intermediate (IM) formed from MoOCl3 and SiH2 en route to the insertion product MoO(SiH2Cl)Cl2 in the gas phase, doublet, with both the old and the new bonds by ωB97X-D3(BJ) -> Mo–Cl separation for the bond that undergoes scission in the reaction 2.55 Å, Mayer bond index of the Mo-Cl bond that the reaction cleaves 0.47, d(Mo–Si) for the bond formed by the reaction 2.46 Å, Mayer bond order (MBO) of the Mo–Si bond created during the reaction 0.90, d(Si–Cl) for the bond formed by the reaction 2.15 Å, Mayer bond order (MBO) of the Si–Cl bond created during the reaction 0.87
gaseous MoCl2⁺, quartet, cation of: molybdenum dichloride by ωB97X-D3(BJ) -> center-to-ligand Mo-Cl separation 2.158 Å, bond angle ∠(Cl–Mo–Cl) 129 °
pre-reactive complex of the abstraction MoCl5 + SiCl3 → MoCl4 + SiCl4 in the gas phase, 2S+1 = 3 by ωB97X-D3(BJ) -> Mo–Cl separation for the bond that undergoes scission in the reaction 2.22 Å, Mayer bond index of the Mo-Cl bond that the reaction cleaves 1.14, d(Si–Cl) for the bond formed by the reaction 3.86 Å, Mayer bond order (MBO) of the Si–Cl bond created during the reaction 0.00
gaseous MoCl4, name: molybdenum tetrachloride by ωB97X-D3(BJ) -> center-to-ligand Mo-Cl separation 2.222 Å, minimum bond angle θ(Cl–Mo–Cl) 109 °, maximum bond angle θ(Cl-Mo-Cl) 110 °
gaseous MoCl2(NMe2), name: dichloro(dimethylamido)molybdenum by ωB97X-D3(BJ) -> center-to-ligand Mo-Cl separation 2.288 Å, d(Mo–N) 1.877 Å, bond angle ∠(Cl–Mo–Cl) 129 °, θ_min(Cl–Mo–N) 115 °, widest Cl–Mo–N angle 116 °
product complex of the gas-phase ligand exchange MoCp2Cl2 + AlH3 → MoHCp2Cl + AlH2Cl, singlet state by ωB97X-D3(BJ) -> Mo–Cl separation for the bond that undergoes scission in the reaction 4.21 Å, Mayer bond index of the Mo-Cl bond that the reaction cleaves 0.00, Al–H separation for the bond that undergoes scission in the reaction 2.90 Å, Mayer bond index of the Al-H bond that the reaction cleaves 0.00, d(Mo–H) for the bond formed by the reaction 1.65 Å, Mayer bond order (MBO) of the Mo–H bond created during the reaction 0.82
gaseous MoCl2Br, name: bromodichloromolybdenum by ωB97X-D3(BJ) -> center-to-ligand Mo-Cl separation 2.235 Å, d(Mo–Br) 2.377 Å, θ(Br–Mo–Cl) 120 °, bond angle ∠(Cl–Mo–Cl) 120 °
proton-transfer transition state of the gas-phase ligand exchange MoCl4 + (CH3)3CNH2 → Mo((CH3)3CNH)Cl3 + HCl, on the triplet potential energy surface by ωB97X-D3(BJ) -> r(Mo–Cl) for the bond being broken 2.80 Å, Mo–Cl Mayer BO (bond being broken) 0.39, r(H–N) for the bond being broken 1.66 Å, H–N Mayer BO (bond being broken) 0.12, d(Mo–N) of the forming bond 1.96 Å, Mayer bond index for the forming Mo-N bond 0.93
gas-phase reaction between MoCl5 and atomic H yielding MoCl4 and HCl by abstraction by ωB97X-D3(BJ) -> first reactant's reacting Mo–Cl bond length 2.28 Å, Mayer's bond order for the reacting molybdenum-chlorine bond in the first-listed reactant 1.13, Mo Hirshfeld charge (first reactant) 0.65 e
gas-phase reaction MoOCl4 + Si(OH)(CH3)(OSiH3)2 → MoO(OSi(CH3)(OSiH3)2)Cl3 + HCl, second reactant: a molecular model of a silanol beside a methyl; surface modeled: a low-k organosilicate by ωB97X-D3(BJ) -> first reactant's reacting Mo–Cl bond length 2.27 Å, Mayer's bond order for the reacting molybdenum-chlorine bond in the first-listed reactant 1.09, Mo Hirshfeld charge (first reactant) 0.82 e, length of the hydrogen–oxygen bond that reacts in the second reactant 0.96 Å, second-reactant Mayer bond order for the H–O bond that undergoes reaction 0.93
the reactant complex of the gas-phase reaction MoCl5 + HOSiH2OSiH2OH → Mo(OSiH2OSiH2OH)Cl4 + HCl, doublet; path: proton relay through the neighboring OH; second reactant: a molecular model of a pair of neighbouring silanols; surface modeled: silica by ωB97X-D3(BJ) -> Mo–Cl separation for the bond that undergoes scission in the reaction 2.29 Å, Mayer bond index of the Mo-Cl bond that the reaction cleaves 1.07, H-O distance (shorter bond that the reaction breaks) 0.96 Å, H-O Mayer bond order (shorter bond that the reaction breaks) 0.94, H-O distance (longer bond that the reaction breaks) 0.98 Å, H-O Mayer bond order (longer bond that the reaction breaks) 0.86
the gas-phase ligand exchange Mo(CH2CHCH2)Cp(CO)2 + SiH2Cl2 → MoCpCl(CO)2 + SiH2ClCH2CHCH2 by ωB97X-D3(BJ) -> length of the newly formed Mo–Cl bond in the first product 2.31 Å, first-product Mayer bond order for the newly created Mo–Cl bond 0.99, charge on Mo in the first product from Hirshfeld population analysis 0.41 e, length of the newly formed Si–C bond in the second product 1.87 Å, MBO of the newly formed Si–C bond in product 2 1.05, net charge on Si in the second product from Hirshfeld population analysis 0.34 e
gas-phase reaction MoCl5 + HOSiH2OSiH2OH → Mo(OSiH2OSiH2OH)Cl4 + HCl, second reactant: a molecular model of a pair of neighbouring silanols; surface modeled: silica by ωB97X-D3(BJ) -> first reactant's reacting Mo–Cl bond length 2.28 Å, Mayer's bond order for the reacting molybdenum-chlorine bond in the first-listed reactant 1.13, Mo Hirshfeld charge (first reactant) 0.65 e, length of the hydrogen–oxygen bond that reacts in the second reactant 0.97 Å, second-reactant Mayer bond order for the H–O bond that undergoes reaction 0.93
intermediate in the gas-phase ligand-exchange reaction MoOCl3 + AlI3 → MoOCl2I + AlClI2, doublet, with both the old and the new bonds by ωB97X-D3(BJ) -> Mo–Cl separation for the bond that undergoes scission in the reaction 2.47 Å, Mayer bond index of the Mo-Cl bond that the reaction cleaves 0.61, Al–I separation for the bond that undergoes scission in the reaction 2.59 Å, Mayer bond index of the Al-I bond that the reaction cleaves 0.67, d(Mo–I) for the bond formed by the reaction 2.73 Å, Mayer bond order (MBO) of the Mo–I bond created during the reaction 0.80
the reactant complex of the gas-phase reaction MoOCl4 + SiH(OSiH3)3 → MoH(O)Cl3 + SiCl(OSiH3)3, singlet; second reactant: a molecular model of a hydride; surface modeled: silica by ωB97X-D3(BJ) -> Mo–Cl separation for the bond that undergoes scission in the reaction 2.29 Å, Mayer bond index of the Mo-Cl bond that the reaction cleaves 1.05, Si–H separation for the bond that undergoes scission in the reaction 1.46 Å, Mayer bond index of the Si-H bond that the reaction cleaves 0.99, d(Mo–H) for the bond formed by the reaction 3.65 Å, Mayer bond order (MBO) of the Mo–H bond created during the reaction 0.00
pre-reaction adduct for gas-phase formation of MoO2(OC6H5)Cl and HCl from MoO2Cl2 and C6H5OH, singlet; second reactant: a molecular model of a phenolic hydroxyl; surface modeled: an oxidised carbon mask, or a resist by ωB97X-D3(BJ) -> Mo–Cl separation for the bond that undergoes scission in the reaction 2.29 Å, Mayer bond index of the Mo-Cl bond that the reaction cleaves 0.92, H–O separation for the bond that undergoes scission in the reaction 0.97 Å, Mayer bond index of the H-O bond that the reaction cleaves 0.94, d(Mo–O) for the bond formed by the reaction 2.50 Å, Mayer bond order (MBO) of the Mo–O bond created during the reaction 0.16